gaseous BCpMe2, name: (cyclopentadienyl)dimethylborane by ωB97X-D3(BJ) -> Hirshfeld charge on B 0.19 e, Cp ligand charge (Hirshfeld) -0.05 e, Hirshfeld partial charge on each Me ligand -0.08 e
gaseous BMe2(CH2SiMe3), name: dimethyl(trimethylsilylmethyl)borane by ωB97X-D3(BJ) -> Hirshfeld charge on B 0.18 e, Hirshfeld partial charge on each Me ligand -0.07 e, Hirshfeld charge on the trimethylsilylmethyl ligand -0.04 e
gaseous BCl2(hfac)⁻, doublet, anion of: dichloro(hexafluoroacetylacetonato)borane by ωB97X-D3(BJ) -> Hirshfeld charge on B 0.16 e, Hirshfeld q_min(Cl) -0.24 e, most positive chlorine Hirshfeld atomic charge -0.23 e, net Hirshfeld charge on the coordinated hfac -0.69 e, spin population (Hirshfeld) of the boron atom 0.02, lowest Hirshfeld spin population (N_α − N_β) on one Cl atom 0.00